Q: What does r2SCAN on r2SCAN+rVV10 geometries give for a C atom (bonded to 2 H and 2 C; one of 2 alike) of intact adsorbed 3-hexyne on bare TiN(100) surface (coverage 0.86 × 10¹⁴ cm⁻²) (remark: a bond of the surface opens)?
A: The C Bader charge (ground state) is 0.01 e.

Q: What does r2SCAN+rVV10 give for the reaction Hf-O + NH3 → Hf-NH2 + H-O of one molecule with one Hf-O bond in vitreous HfSiO₄ (breaking one 1.93 Å bond, chosen for its low saddle-point energy, between an attacked Hf with 6 O ligands and a leaving O linking 2 Hf at an angle of 144°) (remark: barely checked against measurements; a learned potential made the glass; other bonds change too; probably about 0.2 eV too low, to judge by coupled cluster on molecules; the search is unsure in glasses with a metal; includes the molecule's move from another atom, where it may react more easily; the attacked bond doesn't fully break)?
A: The activation energy relative to the molecule's lowest-energy state next to the bond is 0.43 eV.

Q: What does rev-vdW-DF2 give for CH₃C(CH)C(CH₂)CH₃ on the (101̄5) surface of ruthenium (remark: this method missed its lab check)?
A: The formation energy with CH₄(g) and H₂(g) as reference states is 3.45 eV.

Task: estimate the ωB97X-D3(BJ) result for gaseous Hf(OMe)3⁻ (singlet, anion of: trimethoxohafnium).
Answer: Hf–O distance (center to ligand) 1.955 Å and angle O-Hf-O 120 degrees

Task: estimate the r2SCAN-D4//PBE0-D3(BJ) result for the gas-phase reaction Te(OMe)2 → Te(OMe) + OMe (remark: not checked against measurements).
Answer: reaction enthalpy for bond cleavage at 298 K 214.0 kJ mol⁻¹

Task: estimate the LAK on r2SCAN geometries result for a Ga atom (bonded to 4 O at 1.78 to 1.89 Å) in InGaZnO₄ (amorphous, quench rate = 270 K/ps) (non-defective cell, melt-quench realization 1) (remark: such values missed their lab check; a learned potential made the glass).
Answer: ⁷¹Ga quadrupolar coupling constant C_Q -19.3 MHz

Task: estimate the ωB97X-D3(BJ) result for gaseous GaMe2(NiPr2) (name: (diisopropylamido)dimethylgallium).
Answer: Ga–C distance (center to ligand) 1.971 Å, Ga–N distance 1.833 Å, angle C-Ga-C 122 degrees, minimum C-Ga-N angle 116 degrees and θ_max(C–Ga–N) 122 degrees

Q: What does r2SCAN+rVV10 give for an unsupported ultrathin film of alpha-phase Al₂O₃ (corundum, R3̄c) consisting of 8 cation layers parallel to (011̄2) (indexed with a = 4.8 Å, b = 4.8 Å, c = 13.0 Å, 1 × (O → 2 F) per 24 Å² surface cell on each side) (remark: not checked against measurements)?
A: The interlayer spacing between cation layers 1 and 2 (numbered from the surface, averaged over both faces) is 1.468 Å, the interlayer spacing between cation layers 2 and 3 (numbered from the surface, averaged over both faces) is 2.067 Å, the interlayer spacing between cation layers 3 and 4 (numbered from the surface, averaged over both faces) is 1.415 Å and the interlayer spacing between cation layers 4 and 5 (numbered from the surface, averaged over both faces) is 2.056 Å.

Q: What does rev-vdW-DF2 give for C in place of one Ti atom 1.0 Å below the Si-terminated C54-TiSi2(111) surface (axes a < b < c, C relaxes off the site) (remark: the clean surface is partly reconstructed)?
A: The signed vertical distance of C above the clean slab's top atoms is 0.08 Å, the C displacement from the ideal lattice site is 2.38 Å, the C–Si nearest-neighbour distance is 1.83 Å, the C–Ti nearest-neighbour distance is 2.22 Å, the Bader charge of the carbon atom is -2.34 e and the largest atomic displacement in the host lattice is 0.89 Å.

Task: estimate the LAK on r2SCAN geometries result for a Ga atom (bonded to 4 O; 3.25 Å from the defect) at an O vacancy (charge 0; the missing O was bonded to 2 In and 2 Zn; nearest metals Zn at 1.7 Å, In at 2.0 Å, Zn at 2.3 Å, In at 2.5 Å and In at 3.2 Å) in amorphous In-Ga-Zn oxide (In:Ga:Zn = 3:1:2) (remark: such values missed their lab check; a learned potential made the glass; it may ionize in a larger cell).
Answer: ⁷¹Ga quadrupolar coupling constant C_Q 18.4 MHz

Task: estimate the ωB97M-V//ωB97X-D3(BJ) result for the gas-phase dissociation S(OH)(OiPr)⁺ → S(OiPr)⁺ + OH (remark: not checked against measurements).
Answer: dissociation energy (T = 0 K) 3.46 eV

Q: What does a mean-field microkinetic model on optB88-vdW//rev-vdW-DF2 (worse than guessing on published processes) give for the thermal ALD cycle CoCl₂ → purge → SiHCl₃ → purge → H₂ → purge for CoSi₂ on the Si-terminated (111) surface of CoSi₂ (doses: 10 Pa for 2 s then 100 Pa for 10 s then 100 Pa for 10 s, with 5 s purges) (remark: this model missed its lab check; growth from the precursor alone may be false; some by-products' volatility is assumed; saturation is unsure, as dense layers rebuild the surface; self-limited growth, off the film's composition)?
A: The net Co GPC at 200 °C is 1.2 atoms/nm² and the net Si GPC at 200 °C is 0.29 atoms/nm².

Task: estimate the CCSD(T)//ωB97X-D3(BJ) result for the gas-phase dissociative electron attachment e⁻ + GaH(NMe3) → GaH⁻ + NMe3 (remark: not checked against measurements).
Answer: thermochemical threshold at 0 K 0.51 eV

Task: estimate the rev-vdW-DF2 result for a surface-bound SiH layer on (010)-oriented ScSi with scandium–silicon termination (unit cell with c < a < b) (A = 1.16 nm²) (remark: not checked against measurements).
Answer: ΔE_f per adsorbate at 0.9 nm^-2 vs. SiH₄(g) and H₂(g), mean -0.84 eV, ΔE_f per adsorbate at 3.4 nm^-2 vs. SiH₄(g) and H₂(g), mean -0.64 eV, ΔE_f per adsorbate at 4.3 nm^-2 vs. SiH₄(g) and H₂(g), mean -0.51 eV, ΔE_f per adsorbate at 6.9 nm^-2 vs. SiH₄(g) and H₂(g), mean -0.37 eV, ΔE_f per adsorbate at 8.6 nm^-2 vs. SiH₄(g) and H₂(g), mean -0.34 eV and ΔE_f per adsorbate at 10.3 nm^-2 vs. SiH₄(g) and H₂(g), mean -0.29 eV

Q: What does PBE0-D3(BJ)//ωB97X-D3(BJ) give for the gas-phase DEA reaction CuH₂ + e⁻ → CuH + H⁻ (remark: not checked against measurements)?
A: The thermochemical threshold at 0 K is 0.74 eV.

Task: estimate the scalar-relativistic CCSD(T) result for an isolated H⁰–Al⁰ atom pair (lowest state found, referenced to the free atoms) (remark: not checked against measurements).
Answer: E_int at R = 0.25 Å 216.3 eV, E_int at R = 0.3 Å 149.0 eV, E_int at R = 0.35 Å 108.4 eV, E_int at R = 0.4 Å 82.30 eV, E_int at R = 0.45 Å 64.49 eV and E_int at R = 0.5 Å 51.38 eV